DFT results

| crystal | space group | system | theory | result |
|---|---|---|---|---|
| B₂NP | Cm, #8 | +0.75% uniaxial strain along [010] | LDA | E_strain 0.778 meV per atom; uniaxial stress (+ tensile, − compressive) 3.712 GPa |
| perovskite KMgF₃ | - | - | GW (G0W0 from PBE) | calculated band gap Eg 11.34 eV |